First-principles data

1. α-cristobalite SiO2(101) with 4.9 single silanols per nm², reaction O-Sc(C5H5)2* + O3 → O-Sc(C5H5)(C5H5O3)* (oxidant's insertion; following O-H* + ScCp3 → O-Sc(C5H5)2* + CpH; the grafted Sc is bonded to one O and one OH of the surface), 1.63 nm² cell: r²SCAN+rVV10 newly formed C-O bond length in the product (shorter of two) 1.45 Å, larger of the two new carbon–oxygen bond lengths in the product structure 1.46 Å
2. diamond(100)-(2×1) with each dimer atom capped by one H, etch step (*C)2(*CH)CH + H2O(g) → (*C)2(*CH)C(OH) + H2(g) (H2O replacing H), simulation box with 1.01 nm² in-plane area: r²SCAN+rVV10 new C-O bond length in the product 1.42 Å